First-principles data

gaseous Zr(NMe2), name: (dimethylamido)zirconium | binary-encounter-Bethe (BEB) theory on G0W0 levels//ωB97X-D3(BJ) (remark: not checked against measurements; a ground state's spin is unsure) | total electron-impact ionization cross section at the peak 16.0 Å² | electron energy at the ionization cross section maximum 58 eV
gaseous PH2(OEt), name: ethoxyphosphine | binary-encounter-Bethe (BEB) theory on G0W0 levels//ωB97X-D3(BJ) (remark: this method missed its lab check) | total electron-impact ionization cross section at the peak 11.7 Å²